Q: What does DFT (r2SCAN) give for an O atom (bonded to 2 In and 1 Ga; 2.80 Å from the defect) at interstitial H (charge -1; as H on metal; nearest metals In at 1.8 Å, In at 2.0 Å, Ga at 2.7 Å, In at 3.5 Å and In at 3.6 Å) in amorphous In-Ga oxide (In:Ga = 2:1) (remark: such values missed their lab check; a learned potential made the glass; usually not the lowest form at this charge; includes a lasting rearrangement of the glass)?
A: The quadrupole coupling C_Q of ¹⁷O is 3.87 MHz and the field-gradient asymmetry η is 0.79.

Q: What does HSE06 on r²SCAN geometries give for an O atom (bonded to 2 In and 1 Ga; 3.84 Å from the defect) at interstitial H (charge -1; as H on metal; nearest metals Ga at 1.5 Å, Ga at 2.6 Å, Ga at 2.9 Å, In at 2.9 Å and Ga at 3.0 Å) in amorphous In-Ga-O with In:Ga = 1:1 (remark: such values missed their lab check; a learned potential made the glass; usually not the lowest form at this charge; includes a lasting rearrangement of the glass)?
A: The quadrupole coupling C_Q of ¹⁷O is 5.45 MHz.

Task: estimate the HSE06 on r²SCAN geometries result for an O atom (bonded to 1 In and 2 Ga at 1.89 to 2.02 Å) in amorphous In-Ga-O with In:Ga = 1:2 (defect-free, melt-quenched sample 7) (remark: such values missed their lab check; a learned potential made the glass).
Answer: quadrupole coupling C_Q of ¹⁷O 4.41 MHz

Task: estimate the DFT (r2SCAN) result for an O atom (bonded to 1 In and 3 Zn; 3.61 Å from the defect) at interstitial H (charge +1; as a hydroxyl; nearest metals In at 2.6 Å, In at 2.7 Å, In at 2.7 Å, Zn at 2.8 Å and In at 2.9 Å) in amorphous In-Zn-O with In:Zn = 2:1 (remark: such values missed their lab check; a learned potential made the glass; includes a lasting rearrangement of the glass).
Answer: quadrupole coupling C_Q of ¹⁷O -2.83 MHz and field-gradient asymmetry η 0.41

Q: What does DFT (r2SCAN) give for an O atom (bonded to 2 Ga and 2 Zn; 3.38 Å from the defect) at interstitial H (charge +1; as a hydroxyl; nearest metals Ga at 2.4 Å, Ga at 2.4 Å, Ga at 2.6 Å, Zn at 2.7 Å and Zn at 3.1 Å) in amorphous Ga-Zn oxide (Ga:Zn = 5:1) (remark: such values missed their lab check; a learned potential made the glass)?
A: The quadrupole coupling C_Q of ¹⁷O is 2.91 MHz and the field-gradient asymmetry η is 0.74.

Q: What does DFT (r2SCAN) give for an O atom (bonded to 1 In and 2 Ga; 3.07 Å from the defect) at an O vacancy holding one H (charge +1; as H on metal; the missing O was bonded to 2 Ga and 1 Zn; nearest metals Ga at 1.7 Å, Ga at 2.2 Å, Zn at 2.7 Å, Ga at 2.9 Å and Ga at 3.5 Å) in amorphous oxide with a metal composition of In:Ga:Zn = 1:4:1 (remark: such values missed their lab check; a learned potential made the glass)?
A: The quadrupole coupling C_Q of ¹⁷O is 4.57 MHz and the field-gradient asymmetry η is 0.32.

Task: estimate the DFT (r2SCAN) result for an O atom (bonded to 2 Ga and 1 Zn at 1.83 to 2.03 Å) in amorphous Ga-Zn-O with Ga:Zn = 1:1 (defect-free, melt-quenched sample 5) (remark: such values missed their lab check; a learned potential made the glass).
Answer: quadrupole coupling C_Q of ¹⁷O -2.99 MHz and field-gradient asymmetry η 0.31

Task: estimate the HSE06 on r²SCAN geometries result for an O atom (bonded to 3 Ga at 1.84 to 1.98 Å) (the lower in coupling of 2 such) in amorphous Ga2O3 (defect-free, quenched sample 5) (remark: such values missed their lab check; a learned potential made the glass).
Answer: quadrupole coupling C_Q of ¹⁷O 4.92 MHz